Computed values

r2SCAN+rVV10 gives Cs<sub>2</sub>PaI<sub>2</sub>Br<sub>4</sub> (space group #12) a shortest Pa–Br distance of 2.79 Å, a shortest Pa–I distance of 3.04 Å and a shortest Cs–Br distance of 3.84 Å.
r2SCAN+U+rVV10 predicts that K<sub>4</sub>Ti<sub>4</sub>OBr<sub>12</sub> (space group #12) has a shortest Ti–O distance of 2.04 Å, a shortest Ti–Br distance of 2.60 Å and a shortest K–Br distance of 3.26 Å.
r2SCAN gives La<sub>2</sub>ScPt<sub>7</sub>P<sub>3</sub> (space group #119) a shortest Pt–P distance of 2.36 Å, a NN Pt–Pt separation of 2.84 Å, a shortest Sc–Pt distance of 2.84 Å and a shortest La–P distance of 3.09 Å.
r2SCAN+rVV10 gives C<sub>8</sub>H<sub>8</sub>BrNO<sub>2</sub> (space group #4) a shortest H–N distance of 1.01 Å, a shortest C–H distance of 1.08 Å, a shortest C–O distance of 1.23 Å, a shortest C–N distance of 1.36 Å, a NN C–C separation of 1.37 Å and a shortest C–Br distance of 1.90 Å.
r2SCAN+U+rVV10 gives Hg<sub>3</sub>VO<sub>2</sub>F<sub>6</sub> (space group #12) a shortest V–F distance of 1.85 Å and a shortest Hg–O distance of 2.01 Å.
r2SCAN gives MgTa<sub>2</sub>Ir<sub>3</sub> (space group #123) a shortest Ta–Ir distance of 2.69 Å and a shortest Mg–Ir distance of 2.75 Å.
r2SCAN+rVV10 predicts that Rb<sub>2</sub>VS<sub>3</sub> (space group #63) has a shortest V–S distance of 2.16 Å and a shortest Rb–S distance of 3.29 Å.
r2SCAN predicts that Sr<sub>3</sub>MoO<sub>6</sub> (space group #1) has a shortest Mo–O distance of 1.83 Å and a shortest Sr–O distance of 2.34 Å.
r2SCAN gives WPd<sub>4</sub> (space group #87) a NN Pd–Pd separation of 2.71 Å and a shortest W–Pd distance of 2.72 Å.
r2SCAN gives MnNiRhPt (space group #47) a shortest Mn–Rh distance of 2.63 Å and a shortest Ni–Pt distance of 2.63 Å.
r2SCAN predicts that MgCdGa<sub>4</sub>S<sub>8</sub> (space group #81) has a shortest Ga–S distance of 2.28 Å, a shortest Mg–S distance of 2.47 Å and a shortest Cd–S distance of 2.54 Å.
r2SCAN predicts that ordered In<sub>0.5</sub>Al<sub>0.5</sub>F<sub>2</sub> (space group #123) has a shortest Al–F distance of 1.78 Å and a shortest In–F distance of 2.92 Å.
r2SCAN predicts that Ta<sub>3</sub>W<sub>2</sub>Pd (space group #123) has a shortest Ta–W distance of 2.74 Å and a shortest Ta–Pd distance of 2.83 Å.
r2SCAN gives Nb<sub>6</sub>WPd (space group #139) a NN Nb–Nb separation of 2.81 Å, a shortest Nb–Pd distance of 2.81 Å and a shortest Nb–W distance of 2.81 Å.
r2SCAN gives CaAuGa<sub>2</sub>Al (space group #44) a shortest Au–Ga distance of 2.55 Å, a shortest Au–Al distance of 2.59 Å, a NN Ga–Ga separation of 2.59 Å and a shortest Ca–Ga distance of 3.18 Å.
r2SCAN predicts that CaZn6Ge2 (space group P4/mmm) has a shortest Zn–Ge distance of 2.55 Å, a NN Zn–Zn separation of 2.70 Å and a shortest Ca–Ge distance of 3.15 Å.
r2SCAN predicts that Ti<sub>2</sub>Pd<sub>2</sub>Pt<sub>5</sub> (space group #12) has a shortest Ti–Pt distance of 2.67 Å, a shortest Ti–Pd distance of 2.71 Å and a NN Pt–Pt separation of 2.73 Å.
r2SCAN+rVV10 predicts that Rb<sub>4</sub>NaCe<sub>3</sub>Se<sub>8</sub> (space group #166) has a shortest Ce–Se distance of 2.89 Å, a shortest Na–Se distance of 3.03 Å and a shortest Rb–Se distance of 3.36 Å.
r2SCAN gives LiY<sub>2</sub>TaO<sub>6</sub> (space group #146) a shortest Ta–O distance of 1.93 Å, a shortest Li–O distance of 2.04 Å and a shortest Y–O distance of 2.21 Å.
r2SCAN gives Na<sub>2</sub>Pd<sub>6</sub>P (space group #225) a shortest Pd–P distance of 2.23 Å and a shortest Na–Pd distance of 2.97 Å.
r2SCAN predicts that TiCu6Be6 (space group Immm) has a NN Be–Be separation of 2.17 Å, a shortest Cu–Be distance of 2.28 Å and a shortest Ti–Cu distance of 2.63 Å.
r2SCAN predicts that Tl2PbTeO8 (space group P2/m) has a shortest Te–O distance of 1.93 Å, a shortest Pb–O distance of 2.06 Å and a shortest Tl–O distance of 2.19 Å.
r2SCAN+rVV10 predicts that Ti<sub>2</sub>At<sub>3</sub>Cl<sub>3</sub> (space group #189) has a shortest Ti–Cl distance of 2.42 Å and a shortest Ti–At distance of 2.88 Å.
r2SCAN+rVV10 predicts that KLaCdCl<sub>6</sub> (space group #163) has a shortest Cd–Cl distance of 2.64 Å, a shortest La–Cl distance of 2.80 Å and a shortest K–Cl distance of 3.09 Å.
r2SCAN predicts that MgAu<sub>5</sub>Al (space group #123) has a shortest Au–Al distance of 2.59 Å, a NN Au–Au separation of 2.90 Å and a shortest Mg–Au distance of 2.90 Å.
r2SCAN+rVV10 gives Tl<sub>2</sub>TcCl<sub>6</sub> (space group #164) a shortest Tc–Cl distance of 2.36 Å and a shortest Tl–Cl distance of 3.30 Å.
r2SCAN predicts that YRuRhP<sub>2</sub> (space group #119) has a NN P–P separation of 2.29 Å, a shortest Rh–P distance of 2.37 Å, a shortest Ru–P distance of 2.37 Å and a shortest Y–P distance of 3.04 Å.
r2SCAN gives Au<sub>4</sub>GeBi (space group #216) a NN Au–Au separation of 2.79 Å, a shortest Au–Bi distance of 3.28 Å and a shortest Au–Ge distance of 3.28 Å.
r2SCAN predicts that Ba<sub>2</sub>SiO<sub>2</sub>S<sub>2</sub> (space group #11) has a shortest Si–O distance of 1.63 Å, a shortest Si–S distance of 2.13 Å and a shortest Ba–O distance of 2.77 Å.
r2SCAN gives La<sub>3</sub>FeSi<sub>3</sub> (space group #12) a shortest Fe–Si distance of 2.42 Å, a NN Si–Si separation of 2.46 Å and a shortest La–Si distance of 3.00 Å.
r2SCAN predicts that HfAu<sub>4</sub>Al<sub>2</sub> (space group #166) has a shortest Au–Al distance of 2.60 Å and a shortest Hf–Au distance of 2.87 Å.
r2SCAN predicts that Ba<sub>2</sub>Sr<sub>6</sub>Ir (space group #225) has a shortest Sr–Ir distance of 2.94 Å and a shortest Ba–Sr distance of 4.37 Å.